First-principles data

Compound & Symmetry & Theory & Formation energy [eV per atom] \\
\hline
Ca3MgCuAg & I4/mmm & PBEsol & -0.11 \\
Al2GaIn2Sb5 & Imm2, no. 44 & r2SCAN & -0.24 \\
As3Ga2In2N & Cm, no. 8 & r2SCAN & -0.27 \\
CsGaAsH & P3m1 & r2SCAN & -0.48 \\
Al3NPSb & P3m1, no. 156 & PBEsol & -0.27 \\
GeSn & Imm2, no. 44 & PBEsol & 0.03 \\
Ca4LiPd4Zn & C2/m, no. 12 & PET-OMat-S (machine-learned potential) & -0.65 \\
InGaBr6 & C2 & optB88-vdW & -1.14 \\